* c-BN, Si–vacancy defect pair (Si_B–V_N), charge -1, spin 1/2, about C1 symmetry, nucleus: B with 3 N at 1.54 to 1.62 Å and 1 Si at 2.00 Å, 2.72 Å from the atom with the most spin: r2SCAN on HSE06 geometries e²qQ/h for ¹¹B -2.30 MHz, atomic spin population (Voronoi partitioning) 0.059 electrons